Simulation summary

With DFT-r2SCAN, we obtain for K4CePa3O12 [Im-3m] a Bader partial charge averaged over K sites of 0.86 e, a Bader partial charge averaged over Ce sites of 2.38 e, a Bader partial charge averaged over Pa sites of 2.95 e and a Bader partial charge averaged over O sites of -1.22 e.